{"compound": "β-Si3N4", "system": "tantalum replacing silicon (Ta_{Si}), charge +1, atom: Si with 4 N at 1.72 to 1.76 Å, 3.0 Å from the defect", "method": "PBEsol ΔSCF on r2SCAN geometries", "remark": "such values missed their lab check; the frozen core may make Si's shifts 10 to 20% too large", "Si 2p core-level shift relative to the perfect crystal [eV]": 0.57}
{"compound": "amorphous In-Ga-Zn oxide (In:Ga:Zn = 2:2:1)", "system": "O atom (bonded to 2 In and 1 Ga; to 3 In and 1 Ga without the defect; 3.66 Å from the defect) at interstitial H (charge +1; as a hydroxyl; nearest metals In at 2.3 Å, Ga at 2.6 Å, In at 2.6 Å, In at 2.7 Å and Ga at 2.9 Å)", "method": "LAK on r2SCAN geometries", "remark": "such values missed their lab check; a learned potential made the glass", "C_Q(¹⁷O) [MHz]": 3.36}
{"compound": "CH3NH* → CH3* + NH* on Ru(0001)", "method": "harmonic transition-state theory on r2SCAN+rVV10//rev-vdW-DF2", "remark": "the same calculation in rev-vdW-DF2 missed its lab check on barriers", "log10(kf/s⁻¹) at 200 °C": -0.1, "log10(kf/s⁻¹) at 300 °C": 2.2, "log10(kf/s⁻¹) at 400 °C": 3.9, "log10 of the reverse rate constant in s⁻¹ at 300 °C, per site at unit coverages": -8.2}
{"compound": "dissociation of adsorbed CO2 into adsorbed CO and O on Co(0001)", "method": "optB88-vdW//rev-vdW-DF2", "remark": "not checked against measurements", "energy of reaction with all species adsorbed separately [eV]": -1.15}
{"compound": "the gas-phase dissociation AlMe2(NH2)⁺ → AlMe2 + NH2⁺", "method": "ωB97M-V//ωB97X-D3(BJ)", "remark": "not checked against measurements", "reaction energy for dissociation at 0 K [eV]": 6.91}
{"compound": "Sr and Ti co-doped wurtzite GaN (8.33% and 8.33% of cation sites, respectively)", "system": "fully relaxed, single Ga40Sr4Ti4N48 SQS", "method": "r2SCAN", "remark": "not checked against measurements", "open-circuit LA velocity along c, vL^D [km/s]": 7.36}
{"compound": "the aqueous reaction H2O + Hf(OH)3(NH2) → NH3 + Hf(OH)4", "system": "undissociated molecules at 1 mol/L in pure water, no explicit solvent", "method": "LC-ωPBE-D3(BJ)/SMD//B3LYP-D4", "remark": "checked against only a few measurements", "Gibbs free energy of reaction at 25 °C [kJ/mol]": -79.6}
{"compound": "polar o-ZrO2 co-doped on the cation sublattice with Gd (3.12%) and Ta (3.12%)", "system": "fully relaxed, single Zr30GdTaO64 SQS", "method": "PBEsol", "remark": "not checked against measurements", "bulk modulus (Voigt–Reuss–Hill average) [GPa]": 204, "Hill average of the shear modulus, μH [GPa]": 102}
{"compound": "4H-SiC(0001) with all other surface sites terminated by H", "system": "reaction SiH3* + H* → SiH2* + H2(g) (elimination from an adsorbed fragment; the group's H leaves with the other site's H, and its Si atom bonds to that site) at two neighbouring top atoms (Si-SiH3 and Si-H), periodic cell with a 0.98 nm² cross section", "method": "HSE06-D3(BJ)//r2SCAN+rVV10", "remark": "its k-points omit Γ, so the gap may be too wide", "E_LUMO − E_vac of the slab after reaction, with any gaseous byproduct removed [eV]": -2.80}
{"compound": "bare a-Al2O3", "system": "surface O atom (bonded to H and 2 Al; donating an H bond to O; 0.2 Å below the adsorbate-free surface's top heavy atom) beside reacted H2O (split into OH (on Al) and H (on O)), at a coverage of 0.90/nm²", "method": "r2SCAN on r2SCAN+rVV10 geometries", "remark": "one small patch, and a learned potential made the glass; other products may be lower", "Bader effective charge of oxygen in the ground state [e]": -1.55, "Q_Bader of O (final state, incl. core-hole charge) [e]": -0.89}
{"compound": "cyclo[CH(SiCl)CHCHCHCH] adsorbed on Si-terminated C49-TiSi2(021) (axes a < c < b)", "method": "RPBE//rev-vdW-DF2", "remark": "the same calculation in rev-vdW-DF2 missed its lab check", "formation energy (gas-phase reference states: HCl, SiH4, CH4, H2) [eV]": 5.80}
{"compound": "clean Si(001)-(2×1) with a top layer of Ge", "system": "reaction SiH3CH3(g) → SiH2CH3* + H* (dissociative adsorption) at the two atoms of one dimer (bare Ge and bare Ge), 2.36 nm² slab cell", "method": "transition-state theory on HSE06-D3(BJ)//r2SCAN+rVV10", "remark": "r2SCAN+rVV10 missed its lab check on barriers", "log10 of the rate coefficient in s⁻¹ for crossing the barrier out of the adsorbed state at 800 °C": 9.2, "log10 of the rate coefficient in s⁻¹ for crossing the barrier out of the adsorbed state at 1000 °C": 9.7}
{"compound": "aqueous equilibrium [Mn(OH)3(H2O)2]⁻ ⇌ [Mn(OH)4]²⁻ + H2O + H⁺", "method": "r2SCAN-D4/SMD//B3LYP-D4 with 12 explicit outer waters", "remark": "the same calculation in ωB97M-V/SMD missed its lab check; the method's mean absolute error on like measurements is 2.6 log units", "acid ionization constant (pK_a) at 25 °C": 11.6}
{"compound": "NH3 adsorbed on the bare (111) facet of Ag", "system": "non-dissociative adsorption, θ = 0.87 nm⁻²", "method": "rev-vdW-DF2", "minimum N-Ag distance between adsorbate N and surface Ag [angstrom]": 2.40}
{"compound": "zinc-blende GaAs", "space_group": "F-43m", "system": "O on As's site next to a vacancy of Ga, charge 0, spin 1, about Cs symmetry, nucleus: As with 3 Ga at 2.44 to 2.47 Å, 3.61 Å from the atom with the most spin", "method": "HSE06", "remark": "the isotropic part lacks core polarization; in a test radical the isotropic part was over 25% off the all-electron value", "⁷⁵As A-tensor principal value closest to zero [MHz]": 200, "arsenic-75 hyperfine tensor eigenvalue with the middle absolute value [MHz]": 203, "largest-magnitude principal value of the ⁷⁵As hyperfine tensor [MHz]": 380}
{"compound": "O_i defect in amorphous In-Ga oxide, cation ratio In:Ga = 2:1", "system": "site with a peroxide configuration at q = 0, O–Ga = 2.07 Å and O–In = 2.31, 2.55 Å on one O, O–In = 2.14, 2.19 Å on the other", "method": "r2SCAN", "remark": "a learned potential made the glass; not checked against measurements, and a related check on crystals missed; one site in one model", "(0/2-) thermodynamic transition level above the valence band edge [eV]": 0.90}